First-principles data

compound	space group	system	method	remark	result
a shorted capacitor of tetragonal (P4mm) KNbO3 (001) between Pt(001) electrodes	-	16 cation planes thick, ending in NbO2 below and KO above, fcc Pt strained to fit the film, abrupt single-domain model, polarized toward the top interface, reached by spontaneous reversal from the opposite polarity	PBEsol with a finer k-mesh on r2SCAN+rVV10 geometries	the same calculation in HSE06 missed its lab check; a band edge is near the Fermi level in r2SCAN+rVV10, so carriers may spill into the film	n-type SBH (polarization away from the interface) -0.01 eV; conduction-band offset from the electrode Fermi level (P toward the interface) 0.03 eV; Φp (P pointing away from the interface) 1.57 eV; hole Schottky barrier height with polarization pointing toward the interface 1.52 eV
reactant-side complex (gas-phase protolysis, TaCl₂F₃ + HCl → TaCl₃F₂ + HF)	-	multiplicity: singlet	r2SCAN-D4//ωB97X-D3(BJ)	not checked against measurements	ΔH_298 with respect to the isolated reactants -21.6 kJ mol⁻¹
hydroxylated α-Al2O3(0001), with 15.3 bridging OH per nm²	-	intact adsorbed 3-hexyne, coverage 0.73 per nm²	r2SCAN on r2SCAN+rVV10 geometries	-	change in the vacuum energy level from the adsorbate-free to the adsorbate-covered surface 0.04 eV
PtAl₂ (platinum dialuminide)	Fm-3m	Au in solid solution, element-rich limits at μi = μi(pure element) or where a vacancy formation energy reaches zero, other compounds neglected	optB86b-vdW on r2SCAN geometries	the same calculation in r2SCAN missed its lab check; this route is in doubt	Q (V_Al mechanism, equilibrium, Pt-rich, from the most stable site) 1.82 eV; Al-rich equilibrium activation enthalpy of diffusion via V_Al, with its most stable site as the zero of energy 5.87 eV
Sb_3 cluster on α-cristobalite SiO₂(101) (2.4 OSiMe3/nm², 2.4 OH/nm²)	-	unreacted on the surface	rev-vdW-DF2	the same calculation in r2SCAN+rVV10 missed its lab check; may include a change of the surface itself; an atom lies within the surface; the flat form isn't level	E(heaped or upright) − E(flat-lying) -0.08 eV
bixbyite indium oxide	-	Cr_In, charge +2, spin 1/2, on the In site with 6 O at a mean 2.19 Å, about C2 symmetry, nucleus: Cr with 6 O at 1.73 to 2.24 Å, part of the defect and with the most spin	r2SCAN on HSE06 geometries	not checked against measurements	CQ(⁵³Cr) -10.3 MHz
(112) symmetric tilt grain boundary about the [1-10] axis in θ-CuAl₂, with Mo replacing Cu	-	1.21 solute atoms/nm²	r2SCAN	not checked against measurements; may include another fault beside the boundary; a lower structure may exist	segregation energy at the most favorable site relative to the corresponding bulk CuAl₂ site, negative if segregating -1.16 eV
rock-salt magnesium oxide	-	(Al_Mg–V_Mg) defect complex, charge +1, spin 1, about C2v symmetry, nucleus: O with 5 Mg at 2.14 to 2.23 Å, with the most spin, mean of 2 alike	DD-PBE0 on HSE06 geometries	-	a_iso(¹⁷O) -26.3 MHz; anisotropic part b of the ¹⁷O hyperfine interaction (A∥ = a_iso + 2b) -62.9 MHz; nuclear quadrupole coupling constant of ¹⁷O -16.0 MHz; spin density integrated over the atom's Voronoi cell 0.856 electrons
the reaction CH3CH(CH3)OH* → CH3C(CH3)OH* + H* on Ir(111) precovered with 2.5 Me-amd per nm²	-	1.61 nm² cell, Me-amd: N,N'-dimethylacetamidinate	harmonic transition-state theory on optB88-vdW//rev-vdW-DF2	the same calculation in rev-vdW-DF2 missed its lab check on clean surfaces' barriers; may be too fast, as any rise to the separated fragments isn't counted	log10 of the rate constant of the forward reaction in s⁻¹ at 200 °C 1.7; log10 of the rate constant of the forward reaction in s⁻¹ at 300 °C 3.5; log10 of the rate constant of the forward reaction in s⁻¹ at 400 °C 4.8
amorphous Ga-Zn oxide (Ga:Zn = 2:1)	-	O atom (bonded to 2 Ga and 1 Zn at 1.82 to 1.94 Å) (the lower in coupling of 2 such), defect-free, quenched sample 3	r2SCAN with semicore states	such values missed their lab check; a learned potential made the glass	oxygen-17 quadrupolar coupling C_Q 3.88 MHz
gaseous WCl5(NHtBu)⁻	-	doublet, anion of: (tert-butylamido)pentachlorotungsten	ωB97X-D3(BJ)	-	zero-point energy EZP 3.959 eV
bare Ta(110) surface	-	surface Ta atom (bonded to H and 10 Ta; level with the adsorbate-free surface's top heavy atom; one of 2 alike) beside reacted iPrOH (split into C3H7O (on Ta) and H (on Ta)), 0.81 nm⁻² coverage	r2SCAN ΔSCF on r2SCAN+rVV10 geometries	other products may be lower	binding energy of the Ta 4f7/2 photoemission line (zero at the Fermi level, calibrated using one measured line) 22.02 eV; binding energy offset of the tantalum 4f7/2 photoemission peak from the substrate's own peak 0.45 eV; initial-state component of the Ta 4f7/2 binding energy shift with respect to the substrate line 0.56 eV; Ta 4f7/2 XPS shift due to final-state effects, measured from the substrate's own peak -0.11 eV
uncovered (110) surface of GeO₂ with the rutile structure	-	ordered monolayer of the phosphonic acid C8H19O3P (R-PO(OH)2 → RPO3H* + H*, R = octyl, H* on a surface anion)	optB88-vdW on rev-vdW-DF2 geometries	not checked against measurements; sensitive to the slab's thickness; a small difference, which magnifies errors; at one density or more, not every molecule is bonded to the surface; at one density or more, a proton has passed between the heads, so the equation gives their average form	ΔE_rxn per additional molecule for a coverage change from 3.74 to 4.20 nm⁻² (exothermic if negative) -2.3 eV
amorphous In-Zn oxide (In:Zn = 1:2)	-	O atom (bonded to 2 In and 2 Zn at 1.98 to 2.15 Å), defect-free, quenched sample 6	r2SCAN with semicore states	such values missed their lab check; a learned potential made the glass; the sign means little, as η is near 1	oxygen-17 quadrupolar coupling C_Q 1.81 MHz
MoO₂Cl₂(ads) on CO-precovered Mo(110) with a CO areal density of 7.1 × 10^14 cm⁻²	-	periodic surface cell of 1.12 square nanometres	r2SCAN+rVV10//rev-vdW-DF2	the same calculation in rev-vdW-DF2 missed its lab check on clean surfaces; it may split as it lands	ΔE_ads (negative for stable adsorption) -4.28 eV; change in E_ads with respect to the pristine surface (positive = less strongly bound) 1.29 eV
nitrogen vacancy (V_N) close to the interface between amorphous Al₂O₃ and amorphous Si₃N₄	-	site in the amorphous Si₃N₄ film, 5.2 Å off interface 2, CN = 3 (Si)	HSE06	one site in one model; the defect moves or rebonds away from this site; its rebonding leaves an atom further out short of a bond; not converged with the cell's size; this method missed its lab check; includes rebonding	mass-weighted distortion ΔQ (+3/-1) 15.9 amu^½ Å
loss of one H atom from adsorbed HCHO to the Rh(111) surface, leaving HCO* and H*, at a PF₃ precoverage of 3.0 per nm²	-	periodic surface cell of 1.01 square nanometres	harmonic transition-state theory on r2SCAN+rVV10//rev-vdW-DF2	the same calculation in rev-vdW-DF2 missed its lab check on clean surfaces' barriers; any barrier to entering the layer is left out; the slab's lower magnetic state isn't used	common logarithm of the reaction probability per surface collision from the gas phase at 300 °C, layer blocking not included 0.0
reactant complex of the gas-phase abstraction Cu(P(CH3)3)(acac) + CH3 → Cu(CH3C(O)CHC(CH2)O)(P(CH3)3) + CH4	-	doublet; acac: acetylacetonate	PBE0-D3(BJ)//ωB97X-D3(BJ)	not checked against measurements	ΔH_298 with respect to the isolated reactants -64.6 kJ mol⁻¹
4H-SiC	P63mc	Ga on Si's site next to O on C's site, 4H polytype, charge 0, spin 1/2, on the hexagonal site of Si and the quasi-cubic site of C, about C1 symmetry, nucleus: Ga with 3 C at 1.96 Å and 1 O at 2.15 Å, part of the defect, 3.37 Å from the atom with the most spin	PBEsol on HSE06 geometries	-	CQ(⁶⁹Ga) 81.0 MHz; spin density integrated over the atom's Voronoi cell 0.040 electrons
amorphous In-Zn oxide (In:Zn = 1:3)	-	O atom (neighbours Zn at 1.97 Å (which has 4 O), Zn at 1.98 Å (3 O), Zn at 2.07 Å (4 O), In at 2.31 Å (5 O); 2.62 Å from the defect) at an O vacancy holding one H (charge +1; as H on metal; the missing O was bonded to 2 In and 2 Zn; nearest metals Zn at 1.9 Å, Zn at 2.2 Å, In at 2.4 Å, In at 2.4 Å and Zn at 3.1 Å)	LAK ΔSCF on r2SCAN geometries	not checked against measurements; a learned potential made the glass; without the cell's charged background, about 0.2 eV higher per unit of positive charge	ΔEB(O 1s) with respect to the pristine-film O average 0.48 eV
the gas-phase ion-pair formation e⁻ + NbPhF4 → NbF4⁻ + Ph⁺ + e⁻	-	-	r2SCAN-D4//ωB97X-D3(BJ)	not checked against measurements	reaction threshold energy from thermochemistry at 0 K 9.72 eV
an O vacancy near the interface of amorphous Al2O3 on ZnO(11-20)	-	3.9 Å into the ZnO from interface 2, at a site bonded to 4 Zn, Fermi level at the VBM of ZnO, against O2 molecules	HISS	one site in one model; not checked against measurements	formation energy of the defect with charge q = +2 -0.16 eV; formation energy of the defect with charge q = +1 2.39 eV; formation energy of the defect with charge q = 0 4.45 eV
hydroxylated tetragonal SrTiO₃(001) with SrO termination (OH bridging two Sr: 3.3 nm⁻², lattice OH: 3.3 nm⁻²)	-	etch step *Sr + *OH + HF(g) + HF(g) → *Sr-F + HF(g) + H2O(g) (HF turning OH into H2O, with a second HF as the proton's relay, with its F going to Sr), in-plane supercell area: 1.21 nm2	HSE06-D3(BJ)//r2SCAN+rVV10	not checked against measurements; the surface is metastable, as it has a lower form	ΔE (separated reactants → separated products, best site) -0.75 eV
interstitial H in amorphous In-Ga oxide (In:Ga = 1:2)	-	180-atom sample no. 2	HSE06 (relaxed in HSE06) + transition-state theory with r2SCAN prefactors	a learned potential made the glass; the activation energy is too high, to judge by measurements	log10 D_eff [cm²/s] (T = 100 °C, EF = CBM, trapping at q = -1) -16.8; log10 D_eff [cm²/s] (T = 200 °C, EF = CBM, trapping at q = -1) -13.7; log10 D_eff [cm²/s] (T = 300 °C, EF = CBM, trapping at q = -1) -11.6; log10 D_eff [cm²/s] (T = 400 °C, EF = CBM, trapping at q = -1) -10.2
ZrSi₂ (zirconium disilicide)	Cmcm	Cuᵢ	RPBE on r2SCAN geometries	not checked against measurements	Cu defect formation energy (reference: elemental bulk Cu) 0.72 eV
free-standing La₂O₃ (0001) thin film of 6 cation layers (hexagonal, P-3m1)	-	1 Y on La sites per 53 Å² surface cell, in the second cation layer, 2×2 supercell, bare, hkl referred to 3.9 × 3.9 × 6.1 Å	r2SCAN on r2SCAN+rVV10 geometries	the same calculation in r2SCAN+rVV10 missed its lab check	ΔE_seg of Y from the middle of the slab (favorable if < 0) -0.111 eV per Y
amorphous multicomponent oxide with In, Ga and Zn cations in a mole ratio of 3:2:1	-	In atom (bonded to 6 O; 3.81 Å from the defect) at an O vacancy (charge +2; the missing O was bonded to 4 In; nearest metals In at 2.2 Å, In at 2.4 Å, In at 2.5 Å, In at 2.5 Å and In at 3.0 Å)	HSE06 on r2SCAN geometries	such values missed their lab check, which had only other elements; a learned potential made the glass; the sign means little, as η is near 1	¹¹⁵In NQCC (C_Q) 133 MHz
non-crystalline In-Ga oxide of metal composition In:Ga = 3:1	-	O atom (bonded to 4 In; 3.50 Å from the defect) at an O vacancy (charge 0; the missing O was bonded to 4 In; nearest metals In at 1.7 Å, In at 2.3 Å, In at 2.6 Å, In at 2.7 Å and Ga at 2.9 Å)	LAK on r2SCAN geometries	such values missed their lab check; a learned potential made the glass; it may ionize in a larger cell	oxygen-17 quadrupolar coupling C_Q 0.89 MHz
amorphous multicomponent oxide with In, Ga and Zn cations in a mole ratio of 5:1:6	-	O atom (neighbours Zn at 1.88 Å (which has 3 O), Zn at 2.01 Å (4 O), Zn at 2.02 Å (4 O), Zn at 2.10 Å (4 O); 2.3 Å from the defect) at an O vacancy with one H 4.0 Å away (charge 0; as H on metal; the missing O was bonded to 4 Zn; the metals nearest to the vacant site are Zn at 1.7 Å, Zn at 1.9 Å, Zn at 2.0 Å, In at 2.5 Å and Zn at 3.2 Å)	r2SCAN	not checked against measurements; a learned potential made the glass; it may ionize in a larger cell; this form is never the stable one in HSE06	A_iso(¹⁷O) -29.5 MHz; ¹⁷O hyperfine coupling Axx (smallest-magnitude principal value) -17.9 MHz; intermediate-magnitude principal component of the oxygen-17 hyperfine interaction -18.4 MHz; oxygen-17 principal hyperfine parameter A of largest magnitude -52.2 MHz
an N vacancy with added 2 H near the interface of Al2O3 on GaN(0001)	-	6.2 Å into the GaN from interface 2, the N face, (000-1), of GaN against Al2O3	HSE06	one site in one model; one charge is only metastable; this method missed its lab check	Fermi level position above the GaN VBM where the stable charge state changes between +1 and 0 3.35 eV
non-crystalline In-Ga oxide of metal composition In:Ga = 2:1	-	O atom (bonded to 3 In and 1 Ga; 2.95 Å from the defect) at an O vacancy holding one H (charge +1; as H on metal; the missing O was bonded to 4 In; nearest metals In at 2.2 Å, In at 2.2 Å, In at 2.4 Å, In at 2.6 Å and In at 3.6 Å)	r2SCAN	not checked against measurements; a learned potential made the glass; without the cell's charged background, about 0.2 eV higher per unit of positive charge; with the core hole its sign may differ	O 1s binding energy shift in the initial-state approximation, relative to the O mean in the pristine film -0.27 eV; initial-state contribution to the O 1s binding energy shift, referenced to the same atom with no defect present 0.02 eV
Co on the Ni site at the (101) twin boundary in MnP-type NiSi	-	1.98 solute atoms/nm²	PBEsol + Landauer transport	the same calculation in r2SCAN missed its lab check on pure metals' clean boundaries; a lower structure may exist; the solute hardly binds there; the solute's site lies off the boundary plane; may not be converged	ΔγGB (specific resistance change from the clean GB) 0.29 fΩ m²; area-specific resistance 1.90 fΩ m²; average electron reflection coefficient 54.5 %; G/A (Landauer) 0.2872 ×10¹⁵ S/m²